Computed values

Compound; Symmetry; Functional; Remark; E_surf [J/m²]
ZnPo(3 3 1) surface; F-43m, cubic; r2SCAN+rVV10; may be polar; 0.5
SnAg3Ge3SiP6(1 2 1) surface; Cm, monoclinic; r2SCAN+rVV10; may be polar; 1.0